Calculated properties

formula	space group	system	method	remark	result
CoSi2 growth by thermal ALD from cobalt acetylacetonate, Co(acac)2, followed by SiH3Cl on a CoSi2(110) surface terminated by both Co and Si	-	doses: 10 Pa for 2 s then 100 Pa for 10 s, with 5 s purges, acac: acetylacetonate	a mean-field microkinetic model on rev-vdW-DF2 (worse than guessing on published processes)	this model missed its lab check; the model has no sink for the precursor's carbon, so any that stays limits growth; saturation is unsure, as dense layers rebuild the surface; no growth of CoSi2, with solid SiC favoured; that may be false, as this functional puts deposition too far uphill	net areal density of Co atoms added per cycle at 200 °C 0.00 atoms/nm²; net areal density of Si atoms added per cycle at 200 °C 0.00 atoms/nm²; net areal density of Co atoms added per cycle at 300 °C 0.00 atoms/nm²; net areal density of Si atoms added per cycle at 300 °C 0.00 atoms/nm²; net areal density of Co atoms added per cycle at 400 °C 0.00 atoms/nm²; net areal density of Si atoms added per cycle at 400 °C 0.00 atoms/nm²
bare (111)-oriented aluminum surface	-	ordered monolayer of the carboxylic acid C12H24O2 (R-COOH → RCOO* + ½ H2, R = undecyl), 4.15 × 10¹⁴ molecules/cm², 2 per cell	optB88-vdW on rev-vdW-DF2 geometries	this kind of calculation missed its lab check; such changes were mostly too negative; noisy by about 0.05 eV; a thicker slab binds a little more weakly	work function difference (coated minus uncoated) -1.41 eV
NH4⁺-assisted cleavage by F⁻ of the Ge–Si bond in a Ge(OH)3-SiH3 cluster representing SiGe in water	-	microsolvated by 3 additional H2O, c(preassociated etchant) = 1 mol/L, associative path	ωB97M-V/SMD//B3LYP-D4	this method missed its lab check	reactant complex (RC) electronic energy relative to infinitely separated reactants -52.4 kJ mol⁻¹; electronic energy of TS1 (Ge–F bond formation) relative to the isolated reactants -39.4 kJ mol⁻¹; electronic energy change on forming the intermediate adduct from the isolated reactants -49.2 kJ mol⁻¹; electronic energy of TS2 (Ge-Si bond cleavage and H transfer) relative to the separated reactants 98.4 kJ mol⁻¹; electronic energy of the post-reaction complex with respect to the separated reactants -68.3 kJ mol⁻¹
ZrSi2	Cmcm	brittle cleavage parallel to the (010) crystallographic plane, C49, cell axes c < a < b, cleavage between planes separated by 1.53 Å, Si exposed on each surface	PBEsol on rescaled r2SCAN geometries	not checked against measurements	sum of the unrelaxed surface energies of the two cleavage faces (γ_1 + γ_2) 4.09 J m-2; ideal cleavage strength (rigid separation, estimated at the opening where the r2SCAN stress peaks) 29.9 GPa
cubic rocksalt (B1) Zn0.67Mg0.33O doped with scandium on 12.5% of the cation sites, charge-balanced by vacancies on 6.25% of the cation sites	-	0 GPa, Zn23Mg16Sc6O48 quasirandom supercell, single configuration	r2SCAN+rVV10	-	effective number of nearest neighbors of O 5.4; mean bond length of oxygen atoms 2.107 Å
hydrogen transfer from cyclo[C(CH3)(SiH)CHCHCHCH]* to the Sc/Si-terminated ScSi(010) surface (forming cyclo[C(CH3)(Si)CHCHCHCH]* + H*, axes c < a < b)	-	-	optB88-vdW//rev-vdW-DF2	the same calculation in rev-vdW-DF2 missed its lab check	barrier height from the adsorbed reactant to the transition state 0.46 eV
missing O atom near the interface of a SiO2 film on Si(111)	-	interface 1, depth 2.4 Å into a-SiO2, 2 silicon neighbors	HISS	one site in one model; shallow levels aren't counted	stable defect charge state q from VBM to CBM of Si 0.00 e
N2H4* → 2 NH2* on Cp-precovered Mo(321) (2.4 Cp/nm²)	-	A = 1.67 nm²	RPBE//rev-vdW-DF2	the layer has a lower arrangement that the search missed	barrier height from the adsorbed reactant to the transition state 0.41 eV
aqueous reaction GeF3-OSi(OH)3 + HF (Ge–O cleavage, Ge silicate cluster model)	-	3 added explicit waters, c(etchant) = 1 mol/L, along the associative path	ωB97M-V/SMD//B3LYP-D4	this method missed its lab check	electronic energy of the fourth transition state relative to the separated reactants (Ge-O breaks and H transfer) -85.6 kJ/mol; electronic energy of the post-reaction complex with respect to the separated reactants -128.8 kJ mol⁻¹
amorphous Ga-Zn oxide (Ga:Zn = 2:1)	-	O atom (bonded to 2 Ga and 1 Zn; 2.64 Å from the defect) at an O vacancy holding one H (charge +1; as H on metal; the missing O was bonded to 3 Ga; nearest metals Ga at 1.6 Å, Ga at 2.7 Å, Ga at 3.2 Å, Ga at 3.4 Å and Zn at 3.4 Å)	HSE06 on r2SCAN geometries	such values missed their lab check; a learned potential made the glass	NQCC C_Q for ¹⁷O 4.55 MHz
rutile SnO2	-	niobium-vacancy pair (Nb_Sn–V_Sn), lowest formation energy configuration for each q	DD-r2SCAN	the supercell may bias an open shell's anisotropy; not checked against measurements	lowest diagonal component of the elastic dipole tensor in its principal axes, for charge state -2 and a Fermi level at the valence band edge (positive if it swells the crystal) 1.7 eV; intermediate principal value of the elastic dipole tensor (positive = expansive) for charge state -2, Fermi level at the VBM 6.9 eV; elastic dipole tensor, max. principal value (q = -2, E_F at VBM, > 0 for expansion) 15.1 eV
O-vacancy defect with NH added, near the a-La2O3/a-SiO2 heterointerface	-	d_int = 1.8 Å (in a-La2O3, from interface #1)	TASK	one site in one model; a metastable level in HSE06; the passivant doesn't stay bonded at the defect; its depth differs with its charge; the same calculation in HSE06 missed its lab check	ε(-1/-2) − E_VBM, a-La2O3 2.95 eV
a shorted capacitor of polar (Pca21) Hf0.5Zr0.5O2 (001) between Mo(110) electrodes	-	8 cation planes thick, ordered alloy, bcc Mo strained to fit the film, abrupt single-domain model, polarization counted from cubic fluorite, with Ti in place of all the outermost cations at its top interface, polarized toward the top interface	r2SCAN+rVV10	not checked against measurements	out-of-plane electric field E_z inside the film (negative if antiparallel to P) 2.9 MV/cm
unpassivated GaAs(110) surface	-	etch step *Ga + *AsH2 + HCl(g) → *Ga-Cl + AsH3(g) (HCl turning AsH2 into AsH3; once the site has reacted with 2 HCl), in-plane cell area of 1.35 nm²	rev-vdW-DF2//r2SCAN+rVV10	not checked against measurements	E_ads of the reactant (negative if bound) -0.47 eV; reaction energy ΔE_r (free reactants → free products) 0.46 eV; ΔE_r for the most favorable site identified (isolated reactants → isolated products) -0.65 eV; ΔE (separated reactants → adsorbed products) -0.19 eV
CH3C(O)O* + O* → CH2C(O)O* + OH* on Ir(100)	-	-	harmonic transition-state theory on RPBE//rev-vdW-DF2	the barrier may be too low, as DFT didn't follow the whole path	log10 k_b (s⁻¹ per site, unit coverages) at 300 °C 4.7
ordered Hf0.5Zr0.5O2	P-1	substitutional palladium on the zirconium site (Pd_Zr), ordered alloy	r2SCAN meta-GGA	the spin is unsure	Pd site-projected magnetic moment inside the PAW augmentation sphere, defect charge -3 0.74 Bohr magnetons
(101) surface of α-cristobalite SiO2 with 4.9 Q³ silanols per nm²	-	reaction Sn-O-H* + TiCl4 → Sn-O-TiCl3* + HCl (next cycle's ligand exchange; following O-H* + SnCl4 → O-SnCl3* + HCl and then O-SnCl3* + H2O → O-SnCl2(OH)* + HCl and then O-SnCl2(OH)* + H2O → O-SnCl(OH)2* + HCl and then O-SnCl(OH)2* + H2O → O-Sn(OH)3* + HCl; the grafted Sn is bonded to one O and one OH of the surface), simulation cell of area 1.63 nm²	r2SCAN+rVV10	the starting surface has a lower form	vacuum-referenced highest occupied level of the reacted slab once any volatile product has desorbed -8.21 eV; vacuum-referenced LUMO level of the slab after the step and desorption of any gaseous product -3.95 eV; outward dipole moment change Δμ per cell after the reaction step, relative to the surface before it, excluding any gas-phase product -0.49 e Å
ordered Mg0.125Zn0.875Se	F-43m	silver interstitial (Ag_i), ordered alloy, under the most favorable growth conditions for the defect, Δμ_Ag = 0 eV relative to the elemental phase	r2SCAN with HSE06 band edges + a hydrogenic model with r2SCAN's band mass	a lower state may be missing; not checked against measurements	E_form at the VBM (q = 0) 2.71 eV
Ge(111) with a monolayer of H (one on each outermost Ge atom)	-	etch step (*Ge)GeH3 + HF(g) + H2O(g) → *GeH + GeH3F(g) + H2O(g) (HF breaking the last Ge-Ge back bond, with H2O as the proton's relay), in-plane cell area of 1.25 nm²	r2SCAN+rVV10	its k-points omit Γ, so the gap may be too wide	HOMO level of the slab before the etch step (E_vac = 0) -4.68 eV; energy of the lowest unoccupied state of the initial slab, referenced to vacuum -3.19 eV; vacuum-referenced energy of the slab's highest occupied state after reaction and desorption of any volatile product -4.69 eV; E_LUMO − E_vac of the slab (after the step, any gaseous product desorbed) -3.20 eV
amorphous indium gallium zinc oxide with an atomic ratio of In:Ga:Zn = 1:1:4	-	Ga atom (bonded to 4 O at 1.81 to 1.89 Å) (the higher in coupling of 2 such), pristine, quenched model 5	r2SCAN with semicore states	such values missed their lab check; a learned potential made the glass	⁷¹Ga quadrupolar coupling constant C_Q 13.2 MHz
β-Si3N4(0001) with 6.0 NH2 and 6.0 NH per nm²	-	etch step (*N)2(*NH)Si(OCH3) + HF(g) + H2O(g) → (*N)2(*NH)SiF + CH3OH(g) + H2O(g) (HF replacing OCH3, with H2O as the proton's relay), 1.50 nm² cell	transition-state theory on HSE06-D3(BJ)//r2SCAN+rVV10 with a ωB97M-V cluster correction	r2SCAN+rVV10 missed its lab check on barriers; a lower path may exist; a proton is already shared or passed in the adsorbed state	log10 of the rate constant in s⁻¹ for passage from the adsorbed state through the TS at 25 °C -19.8; log10 of the rate constant in s⁻¹ for passage from the adsorbed state through the TS at 250 °C -6.7; log10 of the rate constant in s⁻¹ for passage from the adsorbed state through the TS at 600 °C 0.2
NaCl-type MgO with 2 Zn substituted for Mg per 16 formula units	-	one quasi-random cell, stress-free, space group Fmmm, pseudocubic axes a ≤ b ≤ c	r2SCAN+rVV10	this method missed its lab check	soft-mode frequency (E ∥ a) 390 1/cm; soft-mode frequency along the b axis 387 1/cm; frequency of the c-polarised soft phonon 387 1/cm; soft-mode fraction of the ionic dielectric constant along a 0.14; soft-mode dielectric strength normalised to the sum over all polar phonons (E ∥ b) 0.10; fractional soft-mode contribution to ε_ion along c 0.10
H3PO4 attack on a Ti(OH)2F-OTi(OH)3 cluster representing TiO2 with Ti–O bond rupture in aqueous medium	-	explicit solvation by 3 further H2O, 1 mol dm⁻³ etchant, mechanism in which the metal first coordinates the new ligand	ωB97M-V/C-PCM//B3LYP-D4	this method missed its lab check; the vibrations don't confirm a saddle; the metal has fewer neighbors than in many solids, so may react far more easily than its film; the metal may hold too few waters; ωB97M-V's barriers on metals are below measured ones; forms with a further bridge, which can be much lower, were left out	Gibbs free energy barrier at 25 °C (largest rise from the reactants or any preceding minimum) 63.2 kJ mol⁻¹; log10(k_Eyring/s⁻¹) per bond at 25 °C with 1 mol/L etchant 1.7
amorphous In-Ga-O with In:Ga = 1:2	-	O atom (bonded to 3 In and 1 Ga at 1.89 to 2.23 Å), pristine, quenched model 6	LAK on r2SCAN geometries	such values missed their lab check; a learned potential made the glass	NQCC C_Q for ¹⁷O 1.23 MHz